DFT results

According to LDA, a neutral P vacancy (site 3 of 3) in Ga2BP3 (Cc) (36-atom cell) has a largest displacement of a host atom of 0.525 Å.
At the GGA-PBE level, a neutral interstitial oxygen atom (O_i) in ordered In0.5Al0.5P0.5As0.5 (R3m, rhombohedral) (28-atom cell) shows a largest displacement of a host atom of 0.463 Å.
According to GGA-PBE, a neutral potassium interstitial (K_i) in ordered K0.5Na0.5HS (Pm, monoclinic) (36-atom cell) has a largest displacement of a host atom of 2.279 Å.
At the GGA-PBEsol level, a neutral P interstitial in In3P2Sb (P2) (24-atom cell) shows a largest displacement of a host atom of 0.811 Å.